Simulation summary

Calculations on RbNiF4 [P-62m] with r2SCAN+U yield a crystal density of 4.10 g/cc.
Calculations on ZrNiBeZn [F-43m] with r2SCAN+rVV10 yield a net magnetization of 0.0 Bohr magnetons per atom.
With HSE06, on r2SCAN's cells, we obtain for CsRb3S2 [P-4m2] a rate of change of the HSE06 band gap with pressure of 128.6 meV per GPa.
With r²SCAN, we obtain for MnFeB2 [Amm2] a crystal density of 6.62 g/cc, a decomposition energy ΔEd (compound minus competing phases) of -13 meV/atom, a crystal binding energy relative to isolated atoms of 5.46 eV/atom and a DOS at EF of 0.35 per eV per atom.
With r²SCAN, we obtain for Lu2Fe2Ga2C [C2/m] a theoretical band gap of 0.0 eV.
With HSE06, we obtain for rock-salt MgS a net magnetization of 0.0 Bohr magnetons per atom.
With PBE, we obtain for I [Pm-3m] a crystal density of 5.08 g/cc, a decomposition energy ΔEd (compound minus competing phases) of 321 meV/atom, a crystal binding energy relative to isolated atoms of 0.99 eV/atom and a DOS at EF of 1.35 per eV per atom. As measured, I (Cmce) has a cohesive energy of 1.107 eV per atom (enthalpy of atomization). As measured, I2 (orthorhombic, Cmce) has a density of 4.93 g/cm³ (293 K).
Calculations on Na4Li6Cr5F24 [I4_1/a] with r2SCAN+U (remark: the magnetic order is undecided) yield a net magnetization of 0.4 Bohr magnetons per atom.